Calculated properties

Task: estimate the PBE result for trigonal Mn₂NiO₃ in P3̄m1.
Answer: largest local spin magnetic moment μ_spin 3.950 Bohr magnetons

Task: estimate the rev-vdW-DF2 result for orthorhombic RuAsSb in Pmn2₁.
Answer: E_f -0.17 eV atom⁻¹